Simulation summary

orthorhombic RhCoNi4Al6 (Pmm2, orthorhombic); HSE06 hybrid DFT; DOS within ~0.4 eV of E_F: 0.226 states/eV per atom; spin polarisation near the Fermi level: 3.66 %; largest single-site spin moment (m_max): 1.461 μB
cubic MgCu4Bi (F-43m, cubic); BEEF-vdW; DOS within ~0.4 eV of E_F: 0.325 states/eV per atom
YCu3Ga2 (Cmmm), Zn substituting for Cu (8-fold site), 1 in 18; HSE06 hybrid DFT; DOS within ~0.4 eV of E_F: 0.292 states/eV per atom
tetragonal ZrTi3Mn2 (P4/mmm, tetragonal), Co at the Mn position, doped with 12.5% cobalt; MVS; DOS within ~0.4 eV of E_F: 1.040 states/eV per atom
tetragonal La2Pd4InGe3 (P-4m2, tetragonal); HSEsol; DOS within ~0.4 eV of E_F: 0.460 states/eV per atom
monoclinic W2Co3Pt4 (C2/m, monoclinic); DFT-LDA; DOS within ~0.4 eV of E_F: 0.964 states/eV per atom; spin polarisation near the Fermi level: -30.78 %; largest single-site spin moment (m_max): 0.911 μB
CaY3Al8 (R3m), Ga substituting for Al (site 3 of 4), 1 in 32; mBEEF; DOS within ~0.4 eV of E_F: 0.487 states/eV per atom
tetragonal ZrRhCuSi2 (I-4m2, tetragonal), neutral Zr-on-Rh antisite, supercell of 25 atoms; GGA-PBEsol; DOS within ~0.4 eV of E_F: 0.466 states/eV per atom